Simulation summary

Task: estimate the DFT-PBEsol result for Ir4Fe3 (space group I4/mmm, no. 139).
Answer: electron phonon coupling lambda (carriers by spin, minority) 1.08 and transport electron phonon coupling (carriers by spin, minority) 1.01